HfRuSi (Pnma), (1 0 0) face, 6.4 Å thin film by DFT-r2SCAN => D(E) averaged from about 0.2 eV below to about 0.2 eV above EF 0.795 states/eV per atom
CrIr2Zn (P4/mmm) by DFT-PBEsol => D(E) averaged from about 0.2 eV below to about 0.2 eV above EF 0.663 states/eV per atom, average vF 4.989 10⁵ m/s, modulus of rigidity (Hill average) 135.2 GPa, Hill-averaged Young's modulus 347.1 GPa, elastic stiffness constant C11 538.8 GPa, elastic stiffness constant C12 112.2 GPa
cubic ZrAl3, (1 1 1) face, 7.1 Å thin film by DFT (LDA) => D(E) averaged from about 0.2 eV below to about 0.2 eV above EF 0.493 states/eV per atom
Zr4Zn2S (C2/m), (100) surface, 4.4 Å film by DFT (LDA) => D(E) averaged from about 0.2 eV below to about 0.2 eV above EF 1.229 states/eV per atom
Sc5ZrN6 (C2/m), (010) surface, 4.8 Å film by DFT-r2SCAN => D(E) averaged from about 0.2 eV below to about 0.2 eV above EF 0.237 states/eV per atom
Nb (Cccm) by DFT-PBEsol => D(E) averaged from about 0.2 eV below to about 0.2 eV above EF 1.084 states/eV per atom
TiTaNbIr (F-43m), (1 1 0) face, 13.4 Å thin film by MS-B86bl => D(E) averaged from about 0.2 eV below to about 0.2 eV above EF 0.885 states/eV per atom
La2AuCu (Pmn21), (110) surface, 7.9 Å film by optB86b-vdW => D(E) averaged from about 0.2 eV below to about 0.2 eV above EF 1.005 states/eV per atom
CrPd8 (I4/mmm), (100) surface, 8.2 Å film by HSE03 (remark: not the ground state) => D(E) averaged from about 0.2 eV below to about 0.2 eV above EF 0.694 states/eV per atom, spin polarization ratio near the Fermi energy 55.94 %, largest local magnetic moment (spin contribution) 3.611 μ_B
HfZrV2Se8 (C2/m), free-standing 2D crystal, thickness of 2 layers by DFT-r2SCAN => D(E) averaged from about 0.2 eV below to about 0.2 eV above EF 0.285 states/eV per atom, spin polarization ratio near the Fermi energy 63.21 %, largest local magnetic moment (spin contribution) 1.439 μ_B
LaPd4In2 (I4/mmm), (1 0 1) face, 4.4 Å thin film by optB88-vdW => D(E) averaged from about 0.2 eV below to about 0.2 eV above EF 0.610 states/eV per atom
Fe3As (Pm-3m), (1 1 1) face, 4.1 Å thin film by DFT-HSE06 => D(E) averaged from about 0.2 eV below to about 0.2 eV above EF 0.257 states/eV per atom, largest local magnetic moment (spin contribution) 3.171 μ_B
Ag5Cu, (010) film, about 8 Å thick ({11-20} on the underlying hexagonal axes), with Zn for the outermost Ag by DFT-HSE06 => D(E) averaged from about 0.2 eV below to about 0.2 eV above EF 0.292 states/eV per atom
HfNb2Si2 (P4/mbm), (1 0 1) face, 10.8 Å thin film by DFT-r2SCAN => D(E) averaged from about 0.2 eV below to about 0.2 eV above EF 0.515 states/eV per atom
CaNbB4 (P6/mmm), (11-20) surface, 9.3 Å film by r2SCAN+D3(BJ) => D(E) averaged from about 0.2 eV below to about 0.2 eV above EF 0.340 states/eV per atom
YIr3 (C2/m), (1 0 0) face, 4.3 Å thin film by r2SCAN+rVV10 => D(E) averaged from about 0.2 eV below to about 0.2 eV above EF 1.034 states/eV per atom
CaGaAl2, slab model of the (001) surface, ~11 Å thick, indexed on the ordered crystal's axes by DFT-r2SCAN (remark: doubtful) => D(E) averaged from about 0.2 eV below to about 0.2 eV above EF 0.393 states/eV per atom
Y3Cu4Zn2 (C2/m), (010) surface, 4.3 Å film by DFT-r2SCAN => D(E) averaged from about 0.2 eV below to about 0.2 eV above EF 0.706 states/eV per atom
Rh5Al, slab model of the (101) surface, roughly 11 Å in thickness, a {331} face of the cubic parent, outermost rhodium substituted with iridium by DFT-HSE06 => D(E) averaged from about 0.2 eV below to about 0.2 eV above EF 0.649 states/eV per atom
ScZr2Zn6, slab model of the (10-10) surface, ~13 Å thick ({11-20} of the parent hexagonal lattice), outermost Zn replaced by Li by DFT-HSE06 => D(E) averaged from about 0.2 eV below to about 0.2 eV above EF 0.749 states/eV per atom
ThCr2Si2-type BaRu2As2, (1 0 1) face, 7.8 Å thin film by DFT-PBEsol => D(E) averaged from about 0.2 eV below to about 0.2 eV above EF 0.943 states/eV per atom
Ta4CoSi (I422), (100) surface, 9.2 Å film by DFT-PBEsol => D(E) averaged from about 0.2 eV below to about 0.2 eV above EF 0.865 states/eV per atom
Sc2ZnAl3 (P63/mmc), (10-10) face, 4.6 Å thin film by DFT-r2SCAN (remark: doubtful) => D(E) averaged from about 0.2 eV below to about 0.2 eV above EF 0.897 states/eV per atom
Au2Cu3Al2 (C2/m), (001) surface, 18.9 Å film by r2SCAN+SOC => D(E) averaged from about 0.2 eV below to about 0.2 eV above EF 0.309 states/eV per atom